First-principles data

Calculations on the etch step (*N)3Si(OH) + H2O(g) + H2O(g) → (*N)2Si(OH)2 + *NH + H2O(g) (H2O breaking the Si-N back bond, with a second H2O as the proton's relay) on NH2/NH-terminated β-Si3N4(10-10) (4.5 NH2/nm², 4.5 NH/nm²) (1.32 nm² cell) with HSE06-D3(BJ)//r2SCAN+rVV10 (remark: not checked against measurements) yield a co-adsorption energy of the two reactant molecules (negative if bound) of -1.24 eV, a ΣE(isolated products) − ΣE(isolated reactants) of 0.36 eV, a net energy change from separated reactants to separated products at the best site located of -0.27 eV and a relative energy of the adsorbed product state (separated reactants = 0) of 0.04 eV.
Calculations on the etch step (*Ge)3Ge(OH) + H2O(g) + NH3(g) → (*Ge)2Ge(OH)2 + *GeH + NH3(g) (H2O breaking the Ge-Ge back bond, with NH3 as the proton's relay) on (111)-oriented germanium in which every top surface atom carries one H atom (1.25 nm² cell) with RPBE//r2SCAN+rVV10 (remark: not checked against measurements) yield a co-adsorption energy of the two reactant molecules (negative if bound) of -0.35 eV, a ΣE(isolated products) − ΣE(isolated reactants) of 1.25 eV, a net energy change from separated reactants to separated products at the best site located of 1.17 eV, a relative energy of the adsorbed product state (separated reactants = 0) of 1.27 eV and a desorption energy E_des of the volatile product of -0.02 eV.
Calculations on the etch step (*NH)(*O)2SiF + HF(g) + NH3(g) → (*O)2SiF2···*NH2 + NH3(g) (HF adding across the Si-N back bond, with NH3 as the proton's relay; NH in place of one of the site's O neighbours) on silanol-terminated alpha-cristobalite SiO2 (101) surface, 4.9 OH nm⁻², all single silanols (1.63 nm² cell) with RPBE//r2SCAN+rVV10 (remark: not checked against measurements; a proton is already shared or passed in the adsorbed state) yield a co-adsorption energy of both molecules before reaction (negative if bound) of -0.81 eV.